PET-OMat-S (machine-learned potential) run on Cd1 Cl6 Ti1, two-dimensional crystal, biaxially strained in plane by +0.8% finished: ΔE vs. the undeformed cell = 0.426 meV atom⁻¹, mean in-plane stress (σxx + σyy)/2 (negative in compression) = 0.180 N/m
rigid-ion Morse (force field) run on Ge1 O4 Ti1 (space group P312, no. 149), ε_biax = +0.5% in the (0001) plane (remark: doubtful) finished: ΔE vs. the undeformed cell = 0.584 meV atom⁻¹, average in-plane stress (tensile positive) = 0.850 GPa
HSE06 run on Ga2Al2Sb3P (space group P3m1), +3% biaxial strain in the (0001) plane, other dimensions held (remark: doubtful: it includes the strain energy of another functional's geometry) finished: ΔE vs. the undeformed cell = 18.35 meV atom⁻¹
PBE run on Ca2TiGeN4 (space group I-4), -2% biaxial strain in the (001) plane finished: ΔE vs. the undeformed cell = 3.388 meV atom⁻¹, average in-plane stress (tensile positive) = -1.697 GPa
GFN1-xTB (tight binding) run on Ag1 Br2 Cu1 (space group R3m, no. 160), ε_[0001] = +2.25%, uniaxial finished: ΔE vs. the undeformed cell = 1.539 meV atom⁻¹, axial stress under uniaxial loading (tensile positive) = 0.816 GPa
PBE+D3(BJ) run on 1T-HfS2 (space group P-3m1, no. 164), ε_biax = -0.8% in the (0001) plane finished: ΔE vs. the undeformed cell = 1.614 meV atom⁻¹, average in-plane stress (tensile positive) = -1.412 GPa
LDA run on ordered Ge0.5Si0.5O2 (space group I-4, no. 82), ε_biax = +1.5% in the (001) plane finished: ΔE vs. the undeformed cell = 0.693 meV atom⁻¹, average in-plane stress (tensile positive) = 0.527 GPa
MACE-MPA-0 (machine-learned potential) run on InSb-IV (space group Cmcm, no. 63), [001] axis strained by +1.6%, remaining dimensions unchanged (remark: doubtful: it relaxed to a cell whose proportions differ from the given one's by over 8%) finished: ΔE vs. the undeformed cell = 0.700 meV atom⁻¹, axial stress under uniaxial loading (tensile positive) = 0.458 GPa